Calculated properties

With MACE-MPA-0 (machine-learned potential), we obtain for a (110)-oriented ZrTiCu₂ surface in P4/mmm (8.9 Å film) a γ_surf of 1.49 J/m2.